Computed values

HSE06 on r²SCAN geometries run on amorphous InGaZnO4 with a low mass density of 5.24 g cm⁻³, In atom (bonded to 5 O; to 6 O without the defect; 2.87 Å from the defect) at an O vacancy holding one H (charge -1; as H on metal; the missing O was bonded to 2 In and 1 Ga; nearest metals In at 1.6 Å, In at 2.0 Å, In at 2.9 Å, In at 3.5 Å and Ga at 3.5 Å) (remark: such values missed their lab check, which had only other elements; a learned potential made the glass; metals trap two of the electrons, and in HSE06 such forms are almost never as stable as charge +1) finished: quadrupole coupling constant C_Q of ¹¹⁵In = 428 MHz